## Co$_3$PdFe (Cmcm)
EAM (force field) results
volume per atom: 12.0 A^3/atom